DFT results

Within PBEsol+U, the (001) face of sodium copper trifluoride in Pnma (10.7 Å film) (remark: doubtful: it includes the strain energy of another functional's geometry) is found to have a surface energy of 0.4 J/m2.

Within WC, the (010) surface of YAsSe in Pnma (7.7 Å film) is found to have an E<sub>vac</sub> − E<sub>CBM</sub> of 4.7 eV.

titanium dichloride in R3m was studied in rVV10 (remark: doubtful), where its directional harmonic mean hole mass ⟨1/m<sub>h</sub>*⟩⁻¹ equals 1.469 m₀.

Within HISS, a free-standing 2D crystal of ordered Sn<sub>0.75</sub>Ge<sub>0.25</sub>S<sub>0.25</sub>Se<sub>1.75</sub> in Cm (1 layer) (remark: doubtful) is found to have an electron band mass of 0.32 m₀.

Within HSE06, the (001) face of calcium peroxide in Immm (13.7 Å film) is found to have a theoretical lowest direct band-gap energy E<sub>dir</sub> of 4.113 eV.

A substitutional gold impurity at the calcium site in K2NiF4-type dicalcium silicate (1 in 10) was studied in r2SCAN+rVV10 (remark: doubtful: it includes the strain energy of another functional's geometry), where its ΔE<sub>sub</sub> equals 9.0 eV.

Within r²SCAN, HfK<sub>2</sub>HF<sub>5</sub> in Amm2 is found to have an atomic volume of 13 Å³ per atom.

A substitutional arsenic impurity at the sulfur site in radium strontium sulfide RaSrS<sub>2</sub> in R-3m (1 in 14) was studied in sX-LDA, where its total spin moment m<sub>s</sub> of the cell equals 1 μ_B and its max. atomic spin moment m<sub>s</sub> equals 0.392 μ_B.

Within r2SCAN+D3(BJ), the (100) surface of WZnAl2 in I-4m2 (3.7 Å film) is found to have an electronic DOS in a window of about ±0.2 eV centered on the Fermi energy of 0.541 states/eV per atom.

Within DD-r2SCANH, a substitutional strontium impurity at the barium site in barium yttrium silver telluride BaYAgTe<sub>3</sub> in Cmcm (1 in 6) is found to have a theoretical widest band gap in the vicinity of the Fermi level of 1.786 eV and a theoretical energy of the lowest unoccupied state relative to the highest occupied state of 1.786 eV.

Ga<sub>6</sub>CdN<sub>2</sub>P<sub>5</sub> in Imm2 (close pair) was studied in PBEsol (remark: doubtful: the moment doesn't fit the electron count, so bands are partly filled on this k-mesh), where its theoretical energy of the lowest unoccupied state relative to the highest occupied state equals 0.000 eV.

Within HISS, a neutral C vacancy in WMoC in P-3m1 (24-atom cell) is found to have an electronic DOS in a window of about ±0.4 eV centered on the Fermi energy of 0.350 states/eV per atom.

A substitutional zinc impurity at the indium site in Mg-In compound Mg<sub>7</sub>In in C2/m (1 in 4) was studied in r²SCAN, where its ΔE<sub>sub</sub> equals 0.5 eV.

Mn4GeS8 in R-3m was studied in PBEsol, where its electronic DOS in a window of about ±0.4 eV centered on the Fermi energy equals 0.488 states/eV per atom, its spin polarisation in the vicinity of the Fermi level equals -46.51 % and its max. atomic spin moment m<sub>s</sub> equals 3.084 μ_B.

CdZn<sub>2</sub>CuTi<sub>2</sub>MgSi<sub>2</sub> in Amm2 was studied in SG4, where its electronic DOS in a window of about ±0.4 eV centered on the Fermi energy equals 0.516 states/eV per atom and its excess enthalpy over a mechanical mixture of Amm2 Mg<sub>3</sub>CuZn<sub>2</sub>CdSi<sub>2</sub> and Amm2 Ti<sub>3</sub>CuZn<sub>2</sub>CdSi<sub>2</sub> equals -19.09 meV/atom.

A substitutional antimony impurity at the nitrogen site (site 6 of 8) in yttrium scandium nitride YScN<sub>2</sub> in Pmm2 (1 in 16) was studied in HSE06, where its theoretical widest band gap in the vicinity of the Fermi level equals 0.459 eV and its theoretical energy of the lowest unoccupied state relative to the highest occupied state equals 0.459 eV.